Simulation summary

[HSE06] Cs3RbPu2Br9 [C2/m, No. 12]: computed energy gap = 0.00 eV
[HSE06] Mg2FeSbO6 [P2_1/m, No. 11]: computed energy gap = 3.81 eV
[HSE06] Ti4SnSiC2 [P-6m2, No. 187]: computed energy gap = 0.00 eV
[HSE06] Gd3NbO7 [Cmcm, No. 63]: computed energy gap = 4.11 eV
[HSE06] C10H12N2O6SZn [C2/c, No. 15]: computed energy gap = 3.94 eV
[HSE06] AgHg2O2(NO3) [Pnma]: computed energy gap = 1.96 eV
[HSE06] CsNiHfS3 [P-1, No. 2]: computed energy gap = 1.55 eV
[HSE06] La2CoPtO6 [P2_1/c, No. 14]: computed energy gap = 3.27 eV
[HSE06] LaScAs2 [R-3m, No. 166]: computed energy gap = 0.00 eV
[HSE06] C14H18CoN12O8 [P-1, No. 2]: computed energy gap = 3.22 eV
[HSE06] C8H16N2O8S2 [P-1, No. 2]: computed energy gap = 4.72 eV
[HSE06] RbK2CrH6 [Fm-3m, No. 225]: computed energy gap = 4.77 eV
[HSE06] Na2SnSe3 [P2_1/c, No. 14]: computed energy gap = 2.30 eV
[r2SCAN] Ti3GeN [Cmcm, No. 63]: computed energy gap = 0.00 eV
[r²SCAN+U] BaVMoO6 [C2]: computed energy gap = 1.08 eV
[HSE06] Ag3Mg2F7 [I4/mmm, No. 139]: computed energy gap = 3.60 eV
[r2SCAN] Sc5As2Se [Pnma, No. 62]: computed energy gap = 0.00 eV
[r2SCAN] BiPdIrO6 [P4_2nm, No. 102]: computed energy gap = 0.00 eV
[r2SCAN] BaSrCaWO6 [Cm, No. 8]: computed energy gap = 3.48 eV
[HSE06] NaInGeTe4 [I-4, No. 82]: computed energy gap = 1.57 eV
[HSE06] CaMg2FeH8 [P-3m1, No. 164]: computed energy gap = 3.58 eV
[r2SCAN] Mg5Rh4Pd [P4/mmm, No. 123]: computed energy gap = 0.00 eV
[HSE06] Ba8Pd4Sc3O18 [Pm-3m, No. 221]: computed energy gap = 0.00 eV
[r2SCAN] Mg3HfAu4 [P4/mmm]: computed energy gap = 0.00 eV